Task: estimate the r2SCAN meta-GGA result for the (101) surface plane of monoclinic Ta₅Ru [C2/m].
Answer: γ_surf 2.7 J/m2

Task: estimate the r2SCAN+D4 result for the (0001) surface plane of hexagonal TaWSe₄ [P6̄m2].
Answer: γ_surf 0.1 J/m2

Q: What does r2SCAN meta-GGA give for the (010) surface of La12Y11ScO24(O2)12 [Cm]?
A: The γ_surf is 1.1 J/m2.

Task: estimate the r2SCAN+rVV10 result for the (100) surface of CaGaAlSe4 [P4/nbm].
Answer: γ_surf 0.3 J/m2

Task: estimate the r2SCAN meta-GGA result for the (100) surface plane of orthorhombic CaCoC₂ [Amm2].
Answer: γ_surf 1.4 J/m2

Q: What does r2SCAN meta-GGA give for the (150) surface plane of orthorhombic Y₂Pt₄Ga₃ [Cmce]?
A: The γ_surf is 1.4 J/m2.

Experiment gives Al (Fm-3m) a mean surface energy of 1.14 J/m² (at 23-32% of melting temperature, possibly oxidized surface, void annealing).
Q: What does r2SCAN meta-GGA give for the (0001) surface of hcp Al [P63/mmc]?
A: The γ_surf is 0.8 J/m2.

Q: What does r2SCAN meta-GGA give for the (0001) surface plane of hexagonal Ta₂InC [P6₃/mmc]?
A: The γ_surf is 1.9 J/m2.

Task: estimate the r2SCAN meta-GGA result for the (100) surface plane of monoclinic SrSc₄Si₅O₁₇ [P2₁/m].
Answer: γ_surf 1.1 J/m2

Q: What does r2SCAN+rVV10 give for the (301) surface plane of tetragonal K₂HgSnTe₄ [I4̄2m]?
A: The γ_surf is 0.4 J/m2.

Task: estimate the r2SCAN meta-GGA result for the (121) surface plane of orthorhombic Zr₂PtSi₂ [Immm].
Answer: γ_surf 1.8 J/m2

Q: What does r2SCAN meta-GGA give for the (0001) surface plane of trigonal V₄Pt₂CN [P3̄m1]?
A: The γ_surf is 2.3 J/m2.